Calculated properties

Crystal  Case  Method  Remark  Result
W(110), with half a layer of O in threefold hollows (2×1)  reaction Ru(EtCp)2 → C14H17Ru* + H* (by C-H scission, on the surface's metal atoms; Ru(EtCp)2 = bis(ethylcyclopentadienyl)ruthenium) at a full inhibitor layer of (dimethylamino)trimethylsilane (bound by SiMe3(NMe2) → SiC3H9* + C2H6N*; 1.2 per nm²), 1.70 nm² cell  r2SCAN+rVV10  -  reacting C-H distance at the transition state 1.49 Å; reacting H-W distance at the transition state 1.85 Å; reacting C-W distance at the transition state 2.32 Å
clean Ru(0001)  reaction Ru(tmm)(CO)3 → C7H5O3Ru* + H* (by C-H scission; Ru(tmm)(CO)3 = tricarbonyl(trimethylenemethane)ruthenium) at a full inhibitor layer of (3-aminopropyl)triethoxysilane (bound by APTES → SiC9H22NO3* + ½ H2; 1.3 per nm²), 1.57 nm² cell  r2SCAN+rVV10  -  reacting C-H distance at the transition state 1.51 Å; reacting H-Ru distance at the transition state 1.66 Å; reacting C-Ru distance at the transition state 2.05 Å
clean Cu(111)  reaction Ru(EtCp)2 → C14H17Ru* + H* (by C-H scission; Ru(EtCp)2 = bis(ethylcyclopentadienyl)ruthenium) at a full inhibitor layer of 1,2,4-triazole (bound by triazole → C2H2N3* + ½ H2; 5.4 per nm²), 1.48 nm² cell  r2SCAN+rVV10  the inhibitors move aside, over an unknown barrier  reacting C-H distance at the transition state 1.89 Å; reacting H-Cu distance at the transition state 1.77 Å; reacting C-Cu distance at the transition state 2.18 Å
bare cubic TaN(100), distorted  reaction Hf(NMe2)4 → C8H23HfN4* + H* (by C-H scission, on the surface's metal atoms; Hf(NMe2)4 = tetrakis(dimethylamido)hafnium) at a full inhibitor layer of bis(dimethylamino)dimethylsilane (bound by SiMe2(NMe2)2 → SiC4H12N* + C2H6N*; 1.3 per nm²), less one molecule per cell,, 1.54 nm² cell  r2SCAN+rVV10  the ideal slab's distortion is peculiar to this cell  reacting C-H distance at the transition state 1.40 Å; reacting H-Ta distance at the transition state 4.23 Å; reacting C-Ta distance at the transition state 3.45 Å
clean Ir(111)  reaction Ru(tmm)(CO)3 → C7H5O3Ru* + H* (by C-H scission; Ru(tmm)(CO)3 = tricarbonyl(trimethylenemethane)ruthenium) at a full inhibitor layer of aniline (bound by aniline → aniline*; 1.3 per nm²), less one molecule per cell,, 1.59 nm² cell  r2SCAN+rVV10  -  reacting C-H distance at the transition state 1.45 Å; reacting H-Ir distance at the transition state 1.65 Å; reacting C-Ir distance at the transition state 2.16 Å
Mo(110), with half a layer of O in threefold hollows (2×1)  reaction Ru(EtCp)2 → C14H17Ru* + H* (by C-H scission, on the surface's metal atoms; Ru(EtCp)2 = bis(ethylcyclopentadienyl)ruthenium) at a full inhibitor layer of aniline (bound by aniline → C6H6N* + ½ H2; 3.9 per nm²), less one molecule per cell,, 1.82 nm² cell  r2SCAN+rVV10  -  reacting C-H distance at the transition state 1.62 Å; reacting H-Mo distance at the transition state 2.23 Å; reacting C-Mo distance at the transition state 2.40 Å
bare (100) face of TiN  reaction AlHMe2 → C2H6Al* + H* (by C-H scission, on the surface's metal atoms; AlHMe2 = hydridodimethylaluminium) at a full inhibitor layer of aniline (bound by aniline → C6H6N* + ½ H2; 4.5 per nm²), less one molecule per cell,, 1.78 nm² cell  r2SCAN+rVV10  -  reacting C-H distance at the transition state 1.71 Å; reacting H-Ti distance at the transition state 1.79 Å; reacting C-Ti distance at the transition state 2.15 Å